First-principles data

At the r2SCAN ΔSCF on r2SCAN+rVV10 geometries level, a surface Co atom (bonded to 9 Co, and to 2 C of the adsorbate; 0.1 Å above the adsorbate-free surface's top heavy atom) beside intact adsorbed hexafluorobutadiene on bare Co(0001) (coverage 1.19 per nm²) (remark: its lab check passed, but had no case like this; its calibration, in a metal, may not carry over; about the mean of a spin-split line) shows a Co 2p3/2 core-electron binding energy (CEBE) from E<sub>F</sub> on a scale anchored to one measured line of 778.52 eV. According to r2SCAN ΔSCF on r2SCAN+rVV10 geometries, a surface Co atom (bonded to 7 Si, and to C of the adsorbate; 0.6 Å below the adsorbate-free surface's top heavy atom) beside intact adsorbed COS on clean CoSi<sub>2</sub>(111) surface with Si–Co–Si trilayer termination (adsorbed at an areal density of 0.91/nm²) (remark: its lab check passed, but had no case like this; its calibration, in a metal, may not carry over; at best metastable, as a reacted form is lower) has a Co 2p3/2 core-electron binding energy (CEBE) from E<sub>F</sub> on a scale anchored to one measured line of 778.89 eV.